{"compound": "2H-decorated Si vacancy near the Si₄O₅N₂/Si(001) interface", "system": "at a depth of 3.4 Å in the Si from interface 1", "method": "r²SCAN", "remark": "one site in one model; this method missed its lab check", "silicon-hydrogen bond length, charge state 0 [angstrom]": 1.490, "harmonic ν(Si-H) at charge state 0 [cm-1]": 2141, "anharmonic Si-H stretch wavenumber, charge state 0 [cm-1]": 2043, "harmonic Si-D stretching-mode wavenumber in the 0 charge state [cm-1]": 1540, "anharmonic fundamental Si–²H stretch wavenumber, charge state 0 [cm-1]": 1490}
{"compound": "phosphorus substituting for silicon with added hydrogen close to the interface between Si₃N₄ and Si(001)", "system": "at a depth of 9.3 Å in the Si from interface 1", "method": "r²SCAN", "remark": "one site in one model; the passivant doesn't stay bonded at the defect; its depth differs with its charge; this method missed its lab check", "silicon-hydrogen bond length, charge state 0 [angstrom]": 1.593, "harmonic ν(Si-H) at charge state 0 [cm-1]": 1484, "anharmonic Si-H stretch wavenumber, charge state 0 [cm-1]": 1351, "harmonic Si-D stretching-mode wavenumber in the 0 charge state [cm-1]": 1068, "anharmonic fundamental Si–²H stretch wavenumber, charge state 0 [cm-1]": 997}
{"compound": "Si vacancy with added 4 H near the interface of pseudomorphic Si0.5Ge0.5 on Si(001)", "system": "at a depth of 3.4 Å in the Si from interface 1", "method": "r²SCAN", "remark": "one site in one model; this method missed its lab check", "silicon-hydrogen bond length, charge state 0 [angstrom]": 1.469, "harmonic ν(Si-H) at charge state 0 [cm-1]": 2303, "anharmonic Si-H stretch wavenumber, charge state 0 [cm-1]": 2231, "harmonic Si-D stretching-mode wavenumber in the 0 charge state [cm-1]": 1657, "anharmonic fundamental Si–²H stretch wavenumber, charge state 0 [cm-1]": 1620}
{"compound": "regular Si-Si bond with added H and Cl near the interface of SiO2 on Si0.75Ge0.25(001) strained to Si", "system": "1.6 Å from interface 1 on the Si₀.₇₅Ge₀.₂₅ side", "method": "r²SCAN", "remark": "one site in one model; this method missed its lab check", "silicon-hydrogen bond length, charge state 0 [angstrom]": 1.495, "harmonic ν(Si-H) at charge state 0 [cm-1]": 2099, "anharmonic Si-H stretch wavenumber, charge state 0 [cm-1]": 2016, "harmonic Si-D stretching-mode wavenumber in the 0 charge state [cm-1]": 1510, "anharmonic fundamental Si–²H stretch wavenumber, charge state 0 [cm-1]": 1467}